LDA on r2SCAN geometries run on AlN (space group P63mc), inversion domain boundary of the type IDB* on (10-10), under 3% compressive strain along the plane's normal, counting the work against that constant stress (remark: not checked against measurements) finished: fault energy per unit area = 301 mJ/m²